Calculated properties

r²SCAN predicts that an H atom (neighbours Zn at 1.85 Å (which has 4 O); nearest O at 2.37 and 2.59 Å) with the most spin in its sphere at interstitial H (charge 0; as H on metal; nearest metals Zn at 1.9 Å, In at 2.7 Å, Ga at 2.9 Å, Ga at 3.2 Å and In at 3.2 Å) in amorphous InGaZnO<sub>4</sub> (remark: a learned potential made the glass; the structure isn't a minimum in HSE06; this form is never the stable one in HSE06) has a ¹H Fermi contact hyperfine coupling of 1103 MHz, a principal hyperfine parameter A<sub>ii</sub> of ¹H (smallest in magnitude) of 1099 MHz, a middle eigenvalue of the ¹H hyperfine matrix (ordered by magnitude) of 1105 MHz and a largest-magnitude principal value of the ¹H hyperfine tensor of 1106 MHz.